Calculated properties

* InGaZnO₄ (amorphous, quench rate = 270 K/ps), O atom (of those within 4 Å) whose 1s level changes most at an O vacancy holding two H (charge 0): HSE06 ΔSCF on r²SCAN geometries (remark: not checked against measurements; a learned potential made the glass; some sites include a lasting rearrangement of the glass) O 1s core-level shift (CLS) averaged over 8 sites and referenced to the mean O binding energy in the defect-free film 0.18 eV, O 1s chemical shift with respect to the average O 1s binding energy in the defect-free film, lowest of 8 sites -0.78 eV, ΔBE(O 1s) relative to the O mean in the defect-free film (max of 8 sites) 0.65 eV, 1-sigma scatter of the oxygen 1s core-electron binding energy shift (ΔCEBE) across 8 sites 0.48 eV
* non-crystalline Al₂O₃ layer over a non-crystalline SiO₂ underlayer, O atom (bonded to 3 Al at 1.79 to 1.90 Å; 3.4 Å from the defect's centre; 3.8 Å into the amorphous Al2O3 from the interface) at an O vacancy (charge +2; 4.4 Å into the amorphous Al2O3 from the interface) in a stack: r²SCAN ΔSCF on HSE06 geometries (remark: atoms' shifts narrowly missed their lab check; one small model of the interface; includes a wider rearrangement of the stack) ΔE_B(O 1s) referenced to the average line position inside the a-Al₂O₃ layer without the defect 1.18 eV
* non-crystalline SiO₂ carrying 4.1 Si-CH₃ terminations per nm² of surface, O atom (in OH; bonded to H, and to Si of the surface) of reacted OH (bonded to the surface, from which CH3 came loose), coverage 0.69 × 10¹⁴ cm⁻²: r²SCAN ΔSCF on r²SCAN+rVV10 geometries (remark: not checked against measurements; one small patch, and a learned potential made the glass; other products may be lower) O 1s binding energy shift relative to O bonded to 2 H in gas-phase H₂O -2.13 eV, O 1s XPS shift due to initial-state effects, relative to O with 2 bonded H neighbors in H₂O vapor 0.11 eV, final-state contribution to the O 1s core-level shift relative to O bonded to 2 H in gas-phase H₂O -2.24 eV
* Si4O5N2 on Si(001), O atom (bonded to 2 Si at 1.64 Å with an angle of 176°; 1.0 Å from the defect's centre; 1.0 Å into the Si from the interface) at a Si vacancy (charge -2; 0.6 Å into the Si from the interface) in a stack: r²SCAN ΔSCF on HSE06 geometries (remark: atoms' shifts narrowly missed their lab check; one small model of the interface; atoms move off their sites) O 1s BE shift vs. the same atom without the defect -1.31 eV
* amorphous oxide with a metal composition of In:Ga:Zn = 4:1:1, O atom (neighbours In at 2.13 Å (which has 5 O), In at 2.17 Å (6 O), In at 2.19 Å (5 O), In at 2.19 Å (6 O); 2.37 Å from the defect) at an O vacancy holding one H (charge +1; as H on metal; the missing O was bonded to 4 In; nearest metals In at 2.0 Å, In at 2.3 Å, In at 2.6 Å, In at 2.6 Å and In at 3.5 Å): HSE06 ΔSCF on r²SCAN geometries (remark: not checked against measurements; a learned potential made the glass; without the cell's charged background, about 0.2 eV higher per unit of positive charge) O 1s XPS binding energy shift vs. the mean over O atoms in the defect-free film 0.36 eV
* Al₂O₃/cation-terminated In₀.₅Ga₀.₅As(001), O atom (bonded to 1 Al at 1.77 Å and 1 Ga at 1.80 Å with an angle of 116°; 1.8 Å from the defect's centre; 0.1 Å into the amorphous Al2O3 from the interface) at a Ga dangling bond (backed by two As and one O) (charge +1; 0.9 Å into the In0.5Ga0.5As from the interface) in a stack: PBEsol ΔSCF on HSE06 geometries (remark: atoms' shifts narrowly missed their lab check; one small model of the interface; the alloy is an ordered stand-in) ΔE_B(O 1s) referenced to the average line position inside the a-Al₂O₃ layer without the defect -0.90 eV, initial-state term of the O 1s XPS chemical shift, measured from the mean peak position within the amorphous Al₂O₃ layer of the model without the defect 0.51 eV, final-state shift ΔE_FS(O 1s) vs. the mean line inside a-Al₂O₃ without the defect -1.41 eV
* amorphous oxide with a metal composition of In:Ga:Zn = 1:2:1, O atom (neighbours Ga at 1.83 Å (which has 4 O), Ga at 1.85 Å (3 O); 2.67 Å from the defect) at interstitial H (charge -1; as H on metal; nearest metals Ga at 1.5 Å, Ga at 2.7 Å, In at 2.8 Å, Ga at 3.0 Å and Ga at 3.0 Å): LAK ΔSCF on r²SCAN geometries (remark: not checked against measurements; a learned potential made the glass; usually not the lowest form at this charge; includes a lasting rearrangement of the glass; without the cell's charged background, about 0.2 eV higher per unit of positive charge) O 1s XPS binding energy shift vs. the mean over O atoms in the defect-free film -0.65 eV
* Al2O3 on Al0.25Ga0.75N(0001), O atom (bonded to 3 Al at 1.78 to 2.00 Å; 6.4 Å from the defect's centre; 5.0 Å into the amorphous Al2O3 from the interface at the Ga face (0001) of Al0.25Ga0.75N) at an O vacancy (charge +1; spin moment 1 μB; 3.2 Å into the amorphous Al2O3 from the interface at the N face (000-1) of Al0.25Ga0.75N) in a stack: PBEsol ΔSCF on HSE06 geometries (remark: atoms' shifts narrowly missed their lab check; one small model of the interface; the glass has partly ordered; the mean of any spin-split line) ΔE_B(O 1s) referenced to the average line position inside the a-Al₂O₃ layer without the defect -0.11 eV
* non-crystalline Al₂O₃ layer over a non-crystalline In₃GaZn₂O₈ underlayer, O atom (bonded to 1 H at 0.98 Å, 1 Al at 2.01 Å and 1 In at 2.12 Å; bonded to the added H; 0.7 Å into the amorphous In3GaZn2O8 from the interface) at an O vacancy with added 2 H (charge +2; 2.0 Å into the amorphous In3GaZn2O8 from the interface) in a stack: PBEsol ΔSCF on HSE06 geometries (remark: atoms' shifts narrowly missed their lab check; one small model of the interface; includes a wider rearrangement of the stack; the passivant doesn't stay bonded at the defect) O 1s BE shift vs. the same atom without the defect 1.72 eV, initial-state component of the O 1s CLS vs. the same atom in the defect-free cell 1.32 eV, ΔE_B^final(O 1s), screening term only, vs. the same atom without the defect 0.40 eV
* sandwich of non-crystalline HfO₂ between TaN(001) slabs (oxygen content raised by 4.8 atoms per nm²), O atom (bonded to 3 Hf at 2.09 to 2.15 Å; 4.3 Å into the amorphous HfO2 from the electrode's outer plane) in a stack: PBEsol ΔSCF on r²SCAN geometries (remark: atoms' shifts narrowly missed their lab check; one small model of the interface; the stack has a lower, rebuilt form; the shift's zero is unsure by a few tenths of an eV) O 1s binding energy shift relative to the average in amorphous HfO₂ at 3 to 5.5 Å from the metal -0.26 eV, O 1s core-level shift in the initial-state approximation with respect to the mean line in the amorphous HfO₂ between 3 and 5.5 Å from the metal -0.23 eV, core-hole screening contribution to the O 1s shift with respect to the average line in the amorphous HfO₂ between 3 and 5.5 Å from the metal -0.03 eV
* amorphous In-Ga-Zn oxide (In:Ga:Zn = 1:1:4), O atom (of a hydroxyl; neighbours Ga at 1.89 Å (which has 4 O), Zn at 2.05 Å (3 O), Zn at 2.26 Å (5 O); H at 0.976 Å; 0.98 Å from the defect) at interstitial H (charge -1; as a hydroxyl; nearest metals Zn at 2.4 Å, Zn at 2.5 Å, Ga at 2.5 Å, Ga at 2.8 Å and In at 3.2 Å): r²SCAN ΔSCF (remark: a learned potential made the glass; it may ionize in a larger cell; metals trap two of the electrons, and in HSE06 such forms are almost never as stable as charge +1; includes a lasting rearrangement of the glass; without the cell's charged background, about 0.2 eV higher per unit of positive charge) O 1s XPS binding energy shift vs. the mean over O atoms in the defect-free film 1.49 eV
* periclase (MgO), H interstitial next to a H interstitial, charge 0, atom: O with 1 H at 1.11 Å and 3 Mg at 1.92 to 1.93 Å, 1.1 Å from the defect: r²SCAN ΔSCF (remark: such values missed their lab check) O 1s core-level shift (CLS) referenced to the ideal bulk crystal -0.21 eV, O 1s BE shift due to initial-state effects, relative to the perfect lattice -0.24 eV, final-state contribution to the O 1s core-level shift relative to the perfect crystal 0.03 eV
* bare Co(0001), O atom (bonded to H and C) of intact adsorbed acetic acid, coverage 1.19 per nm²: RPBE ΔSCF on r²SCAN+rVV10 geometries (remark: not checked against measurements) XPS chemical shift of O 1s vs. O bonded to H and C in the free AcOH molecule, corrected by adding the adsorbate-free surface's work function -1.64 eV
* SiO2 on Si(001) (model 3), O atom (bonded to 2 Si at 1.61 to 1.68 Å with an angle of 134°; 3.3 Å from the defect's centre; 0.8 Å into the amorphous SiO2 from the interface) at a Si dangling bond (backed by three Si) (charge -1; 0.6 Å into the Si from the interface) in a stack: HSE06 ΔSCF (remark: atoms' shifts narrowly missed their lab check; one small model of the interface) O 1s BE shift vs. the same atom without the defect -0.59 eV
* amorphous oxide with a metal composition of In:Ga:Zn = 2:2:1, O atom (of a hydroxyl; neighbours Zn at 1.99 Å (which has 4 O), In at 2.15 Å (6 O); H at 0.986 Å; 0.99 Å from the defect) at interstitial H (charge +1; as a hydroxyl; nearest metals Zn at 2.3 Å, Zn at 2.5 Å, In at 2.7 Å, Ga at 2.9 Å and Ga at 3.0 Å): LAK ΔSCF on r²SCAN geometries (remark: a learned potential made the glass; includes a lasting rearrangement of the glass; without the cell's charged background, about 0.2 eV higher per unit of positive charge) O 1s XPS binding energy shift vs. the mean over O atoms in the defect-free film 0.84 eV
* clean RuAl(110), O atom (in CHO2; bonded to C, and to Al and Ru of the surface) of reacted HCOOH (split into CHO2 (on Al and Ru) and H (on Ru)), coverage 1.00 × 10¹⁴ cm⁻²: PBEsol ΔSCF on r²SCAN+rVV10 geometries (remark: not checked against measurements; other products may be lower) O 1s CLS vs. C-bonded O in gas-phase HCOOH (WF of the adsorbate-free surface added) -2.71 eV
* amorphous oxide with a metal composition of In:Ga:Zn = 5:1:6, O atom (neighbours Zn at 1.99 Å (which has 4 O), In at 2.12 Å (5 O), In at 2.16 Å (5 O)), pristine, quenched model 2: LAK ΔSCF on r²SCAN geometries (remark: not checked against measurements; a learned potential made the glass) O 1s XPS binding energy shift vs. the mean over O atoms in the defect-free film -0.50 eV
* amorphous indium-gallium oxide (3:1 In:Ga), O atom (neighbours Ga at 1.88 Å (which has 4 O), In at 2.06 Å (6 O), In at 2.10 Å (5 O)), pristine, quenched model 4: r²SCAN ΔSCF (remark: not checked against measurements; a learned potential made the glass) O 1s XPS binding energy shift vs. the mean over O atoms in the defect-free film 0.43 eV
* amorphous indium-zinc oxide (1:5 In:Zn), O atom (of a hydroxyl; neighbours Zn at 1.99 Å (which has 4 O), Zn at 2.00 Å (4 O), Zn at 2.08 Å (4 O); H at 0.977 Å; 0.98 Å from the defect) at interstitial H (charge +1; as a hydroxyl; nearest metals Zn at 2.5 Å, Zn at 2.5 Å, Zn at 2.5 Å, Zn at 2.6 Å and Zn at 2.7 Å): HSE06 ΔSCF on r²SCAN geometries (remark: a learned potential made the glass; without the cell's charged background, about 0.2 eV higher per unit of positive charge) O 1s XPS binding energy shift vs. the mean over O atoms in the defect-free film 2.00 eV
* bare Ir(111) slab, O atom (bonded to C, and to Ir of the surface) of intact adsorbed CF3COOH, coverage 0.98 × 10¹⁴ cm⁻²: RPBE ΔSCF on r²SCAN+rVV10 geometries (remark: not checked against measurements) O 1s CLS vs. C-bonded O in gas-phase CF₃COOH (WF of the adsorbate-free surface added) -3.61 eV
* amorphous oxide with a metal composition of In:Ga:Zn = 5:1:3, random atom, pristine: HSE06 ΔSCF on r²SCAN geometries (remark: not checked against measurements; a learned potential made the glass) O 1s core-level binding energy shift relative to the O average in the defect-free film, averaged over the 3 sites bonded to 2 In and 1 Ga 0.04 eV, mean O 1s core-level binding-energy shift over the 3 sites bonded to 2 In, 1 Ga and 1 Zn (relative to the O mean in the defect-free film) 0.30 eV, O 1s core-level binding energy shift relative to the O average in the defect-free film, averaged over the 3 sites bonded to 2 In and 1 Zn -0.65 eV, O 1s core-level binding energy shift relative to the O average in the defect-free film, averaged over the 7 sites bonded to 2 In and 2 Zn 0.12 eV, average O 1s binding energy shift of the 4 O atoms coordinated by 3 In, with respect to the O average in the defect-free film -0.49 eV, O 1s core-level binding energy shift relative to the O average in the defect-free film, averaged over the 5 sites bonded to 3 In and 1 Zn -0.02 eV
* amorphous oxide with a metal composition of In:Ga:Zn = 2:3:1, O atom (of those within 4 Å) whose 1s level changes most at an O vacancy (charge 0): HSE06 ΔSCF on r²SCAN geometries (remark: not checked against measurements; a learned potential made the glass; some sites may ionize in a larger cell) O 1s core-level shift (CLS) averaged over 7 sites and referenced to the mean O binding energy in the defect-free film -0.23 eV, O 1s chemical shift with respect to the average O 1s binding energy in the defect-free film, lowest of 7 sites -0.67 eV, ΔBE(O 1s) relative to the O mean in the defect-free film (max of 7 sites) 0.43 eV, 1-sigma scatter of the oxygen 1s core-electron binding energy shift (ΔCEBE) across 7 sites 0.41 eV
* bare Mo(110) slab, O atom (bonded to N, and to 2 Mo of the surface) of intact adsorbed NO, coverage 0.89 × 10¹⁴ cm⁻²: PBEsol ΔSCF on r²SCAN+rVV10 geometries (remark: not checked against measurements) O 1s binding energy shift relative to O bonded to 2 H in gas-phase H₂O, with the work function of the adsorbate-free surface added -3.59 eV
* bixbyite In₂O₃, N-for-O substitution, charge -1, atom: O with 4 In at 2.14 to 2.30 Å, 2.9 Å from the defect: r²SCAN ΔSCF (remark: such values missed their lab check) O 1s core-level shift (CLS) referenced to the ideal bulk crystal -0.65 eV, O 1s BE shift due to initial-state effects, relative to the perfect lattice -0.63 eV, final-state contribution to the O 1s core-level shift relative to the perfect crystal -0.02 eV
* SiO₂ on Si₀.₇₅Ge₀.₂₅(001) pseudomorphic to Si, O atom (bonded to 2 Si at 1.65 to 1.66 Å with an angle of 149°; 4.1 Å from the defect's centre; 0.2 Å into the Si0.75Ge0.25 from the interface) at interstitial H (charge -1; 0.5 Å into the Si0.75Ge0.25 from the interface) in a stack: HSE06 ΔSCF (remark: atoms' shifts narrowly missed their lab check; one small model of the interface; the alloy is an ordered stand-in; includes this model's interface dipole) ΔE_B(O 1s) referenced to the average line position inside the a-SiO₂ layer without the defect -1.58 eV
* amorphous SiO2 on β-Ga2O3(-201), O atom (bonded to 2 Si at 1.60 Å with an angle of 140°; 6.0 Å into the amorphous SiO2 from the interface) in a stack: PBEsol ΔSCF on HSE06 geometries (remark: atoms' shifts narrowly missed their lab check; one small model of the interface; includes this model's interface dipole) O 1s binding energy shift with respect to the average peak position within the β-Ga₂O₃ 1.22 eV, initial-state part of the O 1s shift (relative to the mean line inside the β-Ga2O3) -0.36 eV, final-state (screening) part of the O 1s shift (relative to the mean line inside the β-Ga2O3) 1.58 eV
* monoclinic HfO2 (P21/c), Ti on Hf's site, charge 0, atom: O with 1 Ti at 1.89 Å and 2 Hf at 2.11 to 2.18 Å, 1.9 Å from the defect: HSE06 ΔSCF on r²SCAN geometries (remark: such values missed their lab check) O 1s core-level shift relative to the same site in the perfect crystal 0.13 eV, O 1s core-level binding energy shift relative to the average over O sites in the perfect crystal -0.12 eV
* amorphous oxide with a metal composition of In:Ga:Zn = 2:1:1, O atom (of those within 4 Å) whose 1s level changes most at an O vacancy (charge +2): r²SCAN ΔSCF (remark: not checked against measurements; a learned potential made the glass; without the cell's charged background, about 0.2 eV higher per unit of positive charge; some sites aren't minima in HSE06; some sites include a lasting rearrangement of the glass) mean O 1s core-level binding-energy shift over the 5 sites bonded to 1 In, 1 Ga and 1 Zn (relative to the O mean in the defect-free film) 0.32 eV
* non-crystalline Al₂O₃ layer over a non-crystalline InGaZnO₄ underlayer, O atom (bonded to 1 Zn at 1.93 Å and 3 In at 2.15 to 2.21 Å; 2.5 Å from the defect's centre; 3.1 Å into the amorphous InGaZnO4 from the interface) at an O vacancy with added NH (charge 0; 1.2 Å into the amorphous InGaZnO4 from the interface) in a stack: HSE06 ΔSCF (remark: atoms' shifts narrowly missed their lab check; one small model of the interface) ΔE_B(O 1s) referenced to the average line position inside the a-InGaZnO₄ layer without the defect -0.35 eV
* wurtzite ZnO, Ag-for-Zn substitution next to a H interstitial, charge 0, atom: O with 1 H at 0.98 Å and 3 Zn at 2.03 to 2.05 Å, 1.0 Å from the defect: HSE06 ΔSCF on r²SCAN geometries (remark: such values missed their lab check) O 1s core-level shift (CLS) referenced to the ideal bulk crystal 1.85 eV
* Mo(110)/amorphous Al₂O₃/Mo(110) with an excess of 6.2 O atoms nm⁻², O atom (bonded to 1 Si at 1.63 Å and 2 Al at 1.78 to 2.00 Å; bonded to the added Si; 3.3 Å into the amorphous Al2O3 from the electrode's outer plane) at Si on Al's site (2.9 Å into the amorphous Al2O3 from the electrode's outer plane) in a stack: r²SCAN ΔSCF (remark: atoms' shifts narrowly missed their lab check; one small model of the interface; the stack has a lower, rebuilt form; includes a wider rearrangement of the stack; the shift's zero is unsure by a few tenths of an eV) O 1s XPS chemical shift from the mean binding energy 3–5.5 Å from the metal electrode in defect-free amorphous Al₂O₃ 1.35 eV
* tetragonal rutile SnO₂, N-for-O substitution next to a Sb-for-Sn substitution, charge 0, atom: O with 1 Sb at 2.03 Å and 2 Sn at 2.10 to 2.11 Å, 2.0 Å from the defect: PBEsol ΔSCF on r²SCAN geometries (remark: such values missed their lab check) O 1s core-level shift (CLS) referenced to the ideal bulk crystal 0.29 eV